Simulation summary

crystal & symmetry & system & theory & remark & result \\
\hline
tungsten molybdenum oxide WMoO$_6$ & No. 6 & 2D sheet, 2 layers & DFT (LDA) & doubtful & electron affinity 8.46 eV \\
(001)-oriented CsGaS$_2$-mC16 surface & - & 8.3 Å film & DFT-PBEsol & - & ionization potential (IP) 4.97 eV \\
CsCl-type BeCo & - & Cu substitutional on Be, 1 in 16 & DFT (r2SCAN) & doubtful & net magnetic moment of the simulation cell (spin only) 10.9 μ_B \\
NaLiZn3Te4 & P-43m & - & SevenNet-0 (machine-learned potential) & - & B$_0$ 31 GPa \\
Al$_2$PAs & No. 8 & neutral P vacancy (site 1 of 3), 36-atom cell, from the pure elements & DFT-PBE & doubtful & energy of formation 4.17 eV \\
platinum nickel silicide PtNiSi$_2$ & No. 99 & - & DFT-PBEsol & doubtful: the average over energy may be far from the value at the Fermi level itself, and can even change the other way & electronic density of states near the Fermi level (within about 0.4 eV) 0.247 states/eV per atom \\
potassium palladium oxide K$_2$PdO$_2$ & No. 71 & - & DFT (r2SCAN) & - & calculated smallest direct gap 1.801 eV \\
Sn$_4$S$_5$Te$_3$ & No. 8 & - & DFT-PBE & doubtful: it includes the strain energy of another functional's geometry & enthalpy of formation -0.18 eV atom⁻¹ \\
Li$_{16}$Nb$_2$N$_8$O & No. 148 & neutral interstitial O, 27-atom cell, from the pure elements & MACE-MPA-0 (machine-learned potential) & - & energy of formation -0.41 eV \\
Mo$_2$SeS$_3$ & No. 8 & 2D sheet, 2 layers & DFT (LDA) & doubtful & ionization potential (IP) 5.38 eV \\
TaTi3Si4 & Pmmm & neutral Ti-on-Si antisite (site 2 of 2), 32-atom cell, from the pure elements & DFT (r2SCAN) & - & energy of formation 0.38 eV \\
ZnCdC$_2$O$_6$ & No. 148 & - & PET-MAD-S 1.6 (machine-learned potential) & - & mean atomic volume 10.3 Å³ per atom \\
(101)-oriented intermetallic MnSn$_2$ surface & No. 140 & 8.2 Å film & DFT-PBE & - & net spin moment 0.83 μ_B/atom \\
IrSb3 & Im-3 & neutral Ir-on-Sb antisite, 32-atom cell & DFT (r2SCAN) & - & average outward breathing displacement of the defect's nearest neighbours -0.135 Å; maximum host-atom displacement 0.274 Å \\
mercury zinc telluride Hg$_2$ZnTe$_3$ & No. 1 & neutral Te vacancy (site 4 of 6), 24-atom cell & HSEsol & - & calculated maximum gap around the Fermi energy 1.102 eV; calculated occupied-unoccupied gap 1.102 eV \\
GeSiC$_2$ & No. 115 & Sb substitutional on Ge, 1 in 8 & DFT-PBEsol & doubtful: it includes the strain energy of another functional's geometry & substitution energy 2.82 eV \\